According to PBEsol, the (100) surface of tetragonal Mo4Zr (I4/m, No. 87) (film 7.2 angstroms in thickness) has a work function of 4.40 eV.

At the HSE06 level, the (11-20) surface of Mg4Pt2GaGe (P-6m2) (10.9 Å film) shows a work function of 4.25 eV.

At the r2SCAN+SOC level, the (101) surface of tetragonal La2Sb (P4/nmm, No. 129) (film 12.3 angstroms in thickness) shows a work function of 2.54 eV.

At the PBEsol level, the (001) surface of orthorhombic Sn2AuSr (Cmcm, No. 63) (film 9.3 angstroms in thickness) shows a work function of 3.96 eV.